r2SCAN run on Ca₂As [I4/mmm, No. 139], no spin finished: cell volume per atom = 27.3 Å³/atom
r2SCAN run on MnZr₄N₅ [I4/m, No. 87] finished: cell volume per atom = 11.8 Å³/atom
r2SCAN+rVV10 run on SnTeO₄F₂ [P2₁, No. 4], no spin finished: cell volume per atom = 12.1 Å³/atom
r2SCAN run on Y₃SnN [P6₃/mmc, No. 194] finished: cell volume per atom = 22.6 Å³/atom